Relaxed structures from a DFT study of the recoil ejection of N from the surface of initially bare TiN(100), then modified (added O: 8.4 per nm²)

They can include metastable forms, forms that only their symmetry keeps from distorting, and reference structures, such as a clean host or a free molecule. Many lattices were held, and may come from another functional. Learned potentials proposed many of the starting structures, and made any amorphous part.

A slab (32 N, 6 O and 32 Ti atoms), relaxed in r2SCAN with the first 32 atoms held:
70
Lattice="8.4487 0 0 0 8.4487 0 0 0 22.4" pbc="T T F"
N 0 0 2
Ti 2.112 0 2
N 4.224 0 2
Ti 6.337 0 2
Ti 0 2.112 2
N 2.112 2.112 2
Ti 4.224 2.112 2
N 6.337 2.112 2
N 0 4.224 2
Ti 2.112 4.224 2
N 4.224 4.224 2
Ti 6.337 4.224 2
Ti 0 6.337 2
N 2.112 6.337 2
Ti 4.224 6.337 2
N 6.337 6.337 2
Ti 0 0 4.112
N 2.112 0 4.112
Ti 4.224 0 4.112
N 6.337 0 4.112
N 0 2.112 4.112
Ti 2.112 2.112 4.112
N 4.224 2.112 4.112
Ti 6.337 2.112 4.112
Ti 0 4.224 4.112
N 2.112 4.224 4.112
Ti 4.224 4.224 4.112
N 6.337 4.224 4.112
N 0 6.337 4.112
Ti 2.112 6.337 4.112
N 4.224 6.337 4.112
Ti 6.337 6.337 4.112
N 4.228 0.018 6.206
N 2.129 2.116 6.206
N 8.446 4.215 6.2
N 6.329 6.334 6.199
Ti 6.262 0.001 6.329
Ti 2.189 0.076 6.344
N 6.336 2.12 6.263
Ti 0.015 2.183 6.303
Ti 2.113 4.151 6.331
N 4.233 4.225 6.263
N 2.112 6.328 6.272
Ti 8.365 6.25 6.263
Ti 4.295 6.351 6.303
N 8.441 8.447 6.271
Ti 4.221 2.11 6.433
Ti 6.342 4.23 6.365
Ti 2.097 6.379 8.232
N 1.959 8.296 8.223
Ti 0.041 8.431 8.23
N 6.402 0.081 8.298
N 8.406 2.007 8.347
N 6.285 4.171 8.325
N 2.196 4.292 8.3
N 4.123 6.295 8.347
N 0.058 6.392 8.34
N 4.311 2.202 8.364
Ti 6.405 2.111 8.686
Ti 4.227 4.294 8.689
Ti 1.165 3.085 9.433
Ti 7.395 5.282 9.441
Ti 5.197 7.502 9.434
Ti 4.029 1.916 10.24
O 6.002 2.004 10.39
O 4.124 3.892 10.392
O 0.077 4.21 10.385
O 6.325 6.415 10.385
O 4.145 0.048 10.482
O 2.162 2.041 10.486
